compound & space group & functional & volume [Å³/atom] \\
\hline
Sr$_{3}$VO$_{4}$N & P2$_{1}$/c, monoclinic & DFT (r2SCAN) & 15.4 \\